| formula | space group | system | method | remark | result |
|---|---|---|---|---|---|
| Y2NiN2 (yttrium nickel nitride) | I4/mmm, No. 139 | (0 0 1)-oriented surface, t_film = 11.9 Å | r²SCAN+rVV10 | - | density of states within about 0.2 eV of the Fermi level 0.286 states/eV per atom |
| Ag4SnSe5 (silver tin selenide) | I4/m, No. 87 | (0 0 1)-oriented surface, t_film = 5.5 Å | HSE06 | - | density of states within about 0.2 eV of the Fermi level 0.307 states/eV per atom |
| Ca-Mg-Cu compound CaMg5Cu2 | Immm, No. 71 | (0 1 0)-oriented surface, t_film = 8.2 Å | HSEsol | doubtful | density of states within about 0.2 eV of the Fermi level 0.478 states/eV per atom |
| Sc-Pd-Ga compound Sc2PdGa3 | P63/mmc, No. 194 | (10-10)-oriented surface, t_film = 4.6 Å | HSE06 | - | density of states within about 0.2 eV of the Fermi level 0.633 states/eV per atom |
| Nb-Pt-Au compound NbPtAu | Cmcm, No. 63 | (0 0 1)-oriented surface, t_film = 4.6 Å | MS1 | - | density of states within about 0.2 eV of the Fermi level 0.900 states/eV per atom |
| Fe-Pd-Al compound Fe2Pd8Al | C2/m, No. 12 | (1 0 0)-oriented surface, t_film = 13.2 Å | PBEsol | - | density of states within about 0.2 eV of the Fermi level 0.687 states/eV per atom; spin polarisation near the Fermi level -50.07 %; largest spin moment on one atom 3.350 μB |
| Sc3RhCo2Ge3 (scandium rhodium cobalt germanide) | Amm2, No. 38 | (0 1 0)-oriented surface, t_film = 16.6 Å | r²SCAN+rVV10 | - | density of states within about 0.2 eV of the Fermi level 0.649 states/eV per atom |
| Sc6PtSe2 (scandium platinum selenide) | P-62m, No. 189 | (10-10)-oriented surface, t_film = 12.9 Å | HSE12s | - | density of states within about 0.2 eV of the Fermi level 0.805 states/eV per atom |
| La-Ni-Zn compound La2Ni2Zn | Immm, No. 71 | (1 0 0)-oriented surface, t_film = 6.5 Å | HSE06 | - | density of states within about 0.2 eV of the Fermi level 0.592 states/eV per atom |
| Fe-Co-Pt compound FeCoPt2 | I4/mmm, No. 139 | - | LDA | - | density of states within about 0.2 eV of the Fermi level 0.887 states/eV per atom; mean Fermi velocity 3.393 10⁵ m/s; spin polarisation near the Fermi level -43.68 %; largest spin moment on one atom 2.821 μB |
| Hf-Au-Zn compound HfAu2Zn | Fm-3m, No. 225 | (1 1 0)-oriented surface, t_film = 6.9 Å | HSE06 | - | density of states within about 0.2 eV of the Fermi level 0.429 states/eV per atom |
| Ca2YAu2AgIn3 | Amm2 | (010) surface, 20.3 Å film | MGGAC | doubtful | density of states within about 0.2 eV of the Fermi level 0.537 states/eV per atom |
| L10 FeNi | P4/mmm, No. 123 | (1 1 0)-oriented surface, t_film = 3.5 Å | PBEsol | - | density of states within about 0.2 eV of the Fermi level 0.992 states/eV per atom; spin polarisation near the Fermi level -63.65 %; largest spin moment on one atom 2.839 μB |
| Ru-Pt compound RuPt | P4/nmm, No. 129 | (1 1 0)-oriented surface, t_film = 3.8 Å | WC | - | density of states within about 0.2 eV of the Fermi level 1.507 states/eV per atom |
| rhombohedral Ni3Se2 | R32 | (10-10) surface, 10.3 Å film | HSE06 | - | density of states within about 0.2 eV of the Fermi level 0.287 states/eV per atom |
| Ca-Pd-In compound Ca2Pd2In3 | C2/m, No. 12 | - | PBEsol | - | density of states within about 0.2 eV of the Fermi level 0.426 states/eV per atom; shear modulus (Hill average) 31.10 GPa; Young's modulus (Hill average) 80.85 GPa; Poisson's ratio (Hill average) 0.300; longitudinal speed of sound in a polycrystal 4.006 km/s; transverse speed of sound in a polycrystal 2.143 km/s |
| Ag-Cu compound Ag5Cu | Cm, No. 8 | (0 1 0)-oriented surface, t_film = 7.1 Å | HSE06 | doubtful | density of states within about 0.2 eV of the Fermi level 0.245 states/eV per atom |
| Ir-In compound Ir2In3 | P-3m1, No. 164 | (0001)-oriented surface, t_film = 22.0 Å | WC | - | density of states within about 0.2 eV of the Fermi level 0.561 states/eV per atom |
| Au4Si | C2221 | (001) surface, 11.7 Å film | LDA | - | density of states within about 0.2 eV of the Fermi level 0.300 states/eV per atom |
| Ti-Ag compound TiAg2 | P6/mmm, No. 191 | - | HISS | - | density of states within about 0.2 eV of the Fermi level 0.601 states/eV per atom; mean Fermi velocity 5.346 10⁵ m/s |
| Sc3Pt2Ga3 | P-62m | - | PBEsol | - | density of states within about 0.2 eV of the Fermi level 0.570 states/eV per atom; shear modulus (Hill average) 44.19 GPa; Young's modulus (Hill average) 116.7 GPa; elastic constant C11 159.5 GPa; elastic constant C12 93.43 GPa; elastic constant C13 86.70 GPa |
| V-Au compound VAu | P21/m, No. 11 | (1 0 0)-oriented surface, t_film = 10.9 Å | PBEsol | - | density of states within about 0.2 eV of the Fermi level 0.832 states/eV per atom |
| AgInSn3 | C2/m | (001) surface, 11.6 Å film | HISS | - | density of states within about 0.2 eV of the Fermi level 0.328 states/eV per atom |
| Zr-Cu-Sn compound ZrCuSn | P-6m2, No. 187 | - | r2SCAN | - | density of states within about 0.2 eV of the Fermi level 0.425 states/eV per atom |
| TiMo4 | R-3m | (0001) surface, 4.5 Å film | HSE06 | - | density of states within about 0.2 eV of the Fermi level 0.951 states/eV per atom |
| Ni2HfGe2 (nickel hafnium germanide) | P4/nmm, No. 129 | (1 0 0)-oriented surface, t_film = 3.8 Å | PBEsol | - | density of states within about 0.2 eV of the Fermi level 0.661 states/eV per atom |
| Cs2RbNbOF5 | I4mm | (100) surface, 13.3 Å film | PBEsol | doubtful: the average over energy may be far from the value at the Fermi level itself, and can even change the other way | density of states within about 0.2 eV of the Fermi level 0.614 states/eV per atom |
| Ag-Cu compound AgCu7 | I4/mmm, No. 139 | - | PBEsol | - | density of states within about 0.2 eV of the Fermi level 0.305 states/eV per atom; shear modulus (Hill average) 57.06 GPa; Young's modulus (Hill average) 153.0 GPa; elastic constant C11 202.7 GPa; elastic constant C12 138.0 GPa; elastic constant C13 140.6 GPa |
| V-Ni-Ga compound VNi2Ga | I4/mmm, No. 139 | - | HSE06 | - | density of states within about 0.2 eV of the Fermi level 0.443 states/eV per atom; mean Fermi velocity 4.075 10⁵ m/s |
| W-Pd compound WPd8 | I4/mmm, No. 139 | (1 0 0)-oriented surface, t_film = 8.2 Å | SG4 | - | density of states within about 0.2 eV of the Fermi level 1.129 states/eV per atom |
| NiSi | Pmmn | (100) surface, 8.8 Å film | PBEsol | - | density of states within about 0.2 eV of the Fermi level 0.400 states/eV per atom |
| Nb2IrPdSi2 (niobium iridium palladium silicide) | Pmc21, No. 26 | (0 1 0)-oriented surface, t_film = 22.0 Å | r2SCAN | - | density of states within about 0.2 eV of the Fermi level 0.617 states/eV per atom |